{"formula": "Ca2AuAg", "sg": "Fm-3m, no. 225", "case": "neutral vacant gold site (Va_Au), simulation box of 32 atoms", "xc": "r2SCAN", "density of states within about 0.4 eV of the Fermi level [states/eV per atom]": 0.626}
{"formula": "Ta3W2C5 (010)", "sg": "Immm, no. 71", "case": "film thickness 4.4 Å", "xc": "r2SCAN", "mean distance to the nearest neighbour [Å]": 2.147, "distance between the film's outermost nuclei [Å]": 2.550, "shortest distance between two atoms [Å]": 2.109}
{"formula": "Pd5Au3", "sg": "Cmmm, no. 65", "xc": "LDA", "volume [Å³/atom]": 15.0}
{"formula": "ScFe4Al8", "sg": "I4/mmm, no. 139", "case": "nickel substitutional on iron (Ni_Fe), 1 out of 8", "xc": "HSE06", "density of states within about 0.4 eV of the Fermi level [states/eV per atom]": 0.314, "spin polarisation near the Fermi level [%]": -21.26, "net spin moment of the cell [μB]": 15.01, "largest spin moment on one atom [μB]": 2.520}
{"formula": "tetragonal rutile SnO2", "case": "chromium substitutional on tin (Cr_Sn), 1 out of 8", "xc": "r2SCANh", "calculated gap between filled and empty levels [eV]": 1.569, "net spin moment of the cell [μB]": 2, "largest spin moment on one atom [μB]": 2.094}
{"formula": "Hf2PtSe4Te2", "case": "neutral Pt-on-Se antisite (site 3 of 4) in a sheet, 27-atom cell", "xc": "LDA", "ionization energy [eV]": 5.09}
{"formula": "TiTa2Ru5Al2", "sg": "P4/mmm, no. 123", "case": "iron substitutional on ruthenium (Fe_Ru) (next to 8 Al), 20% Fe-doped", "xc": "v2-sregTM", "density of states within about 0.4 eV of the Fermi level [states/eV per atom]": 0.521}
{"formula": "Sr2Mg2Sb3", "sg": "P-1, no. 2", "case": "neutral vacant antimony site (Va_Sb) (3-fold site), pure-element reservoirs, 28-atom supercell", "xc": "MS0", "remark": "doubtful: it includes the strain energy of another functional's geometry", "formation energy [eV]": 2.73}
{"formula": "AuIn8Bi2", "case": "slab model of the (100) surface, about 8 Å thick, orientation given in the ordered crystal's axes, with gallium in place of the outermost indium", "xc": "r2SCAN", "density of states within about 0.2 eV of the Fermi level [states/eV per atom]": 0.518}
{"formula": "rock-salt InAs", "sg": "Fm-3m", "case": "Si substituting for In, 25% Si", "xc": "PBEsol+SOC", "density of states within about 0.4 eV of the Fermi level [states/eV per atom]": 0.441}
{"formula": "IrIn3", "sg": "Cmcm, no. 63", "xc": "HSE06", "density of states within about 0.2 eV of the Fermi level [states/eV per atom]": 0.292}
{"formula": "CoCu2Al3 (11-20)", "sg": "P3m1, no. 156", "case": "film thickness 8.2 Å", "xc": "PBEsol", "work function [eV]": 4.21}
{"formula": "Mn3Ge", "sg": "P6_3/mmc, no. 194", "xc": "HISS", "density of states within about 0.4 eV of the Fermi level [states/eV per atom]": 0.381, "spin polarisation near the Fermi level [%]": -27.97, "largest spin moment on one atom [μB]": 3.624, "expt.": "ordered moment = 2.4 μB (D0_19, for Mn, 77 K, composition Mn3.4Ge)"}
{"formula": "TlNiGaF6", "sg": "P312, no. 149", "case": "neutral vacant fluorine site (Va_F), pure-element reservoirs, 27-atom supercell", "xc": "PBEsol", "formation energy [eV]": 4.48}
{"formula": "CaFe2BiO6", "sg": "R3, no. 146", "xc": "HSE06", "largest spin moment on one atom [μB]": 3.935}
{"formula": "MnFeSn4", "sg": "I422", "case": "(100) surface, 12.9 Å film", "xc": "r2SCAN", "density of states within about 0.2 eV of the Fermi level [states/eV per atom]": 0.564, "spin polarisation near the Fermi level [%]": -27.61, "largest spin moment on one atom [μB]": 3.674}